* RbLaO2 [R-3m]: HSE06, of the electrons alone, at long wavelengths birefringence 0.131, refractive index 1.835
* LiNbWO6 [R3]: HSE06, of the electrons alone, at long wavelengths birefringence 0.084, refractive index 2.160
* Sr3As11P3 [P1]: r2SCAN, of the electrons alone, at long wavelengths birefringence 0.188, refractive index 3.003
* K3OCl [Pnma]: r2SCAN, of the electrons alone, at long wavelengths birefringence 0.003, refractive index 1.606
* demicheleite-(Cl) (bismuth sulfide chloride): r2SCAN, of the electrons alone, at long wavelengths birefringence 0.418, refractive index 2.650
* Sn3S2Br2 [C2/m]: r2SCAN, of the electrons alone, at long wavelengths birefringence 0.242, refractive index 2.931
* Pb2SnF6 [P2/c]: r2SCAN, of the electrons alone, at long wavelengths birefringence 0.039, refractive index 1.854
* KAgSe [P4/nmm]: r2SCAN, of the electrons alone, at long wavelengths birefringence 0.252, refractive index 2.349